DFT results

## VCu3 (P63/mmc), at the lattice parameters of VPd3
PBEsol+DMFT results
calculated band gap: 0.00 eV